Q: What does SevenNet-l3i5 (machine-learned potential) give for Sr2HfPtO6 (C2/m, no. 12) ((001)-plane biaxial strain: +1.5%)?
A: The energy relative to the unstrained structure is 4.230 meV atom⁻¹ and the ⟨σ∥⟩ (tension positive) is 3.397 GPa.

Q: What does DFT-r2SCAN give for Al7P5As2 (R3m, no. 160)?
A: The average electron effective mass is 0.33 m0.

Task: estimate the DFT (LDA) result for LaBiRuAlO6 (R3, no. 146).
Answer: electronic density of states near the Fermi level (within about 0.4 eV) 0.448 states/eV per atom, degree of spin polarisation around EF -42.99 % and highest spin moment of any atom 0.699 μB

Q: What does DFT-r2SCAN give for Ba2Bi2O2S3 (C2/m)?
A: The theoretical lowest direct band-gap energy E_dir is 2.009 eV.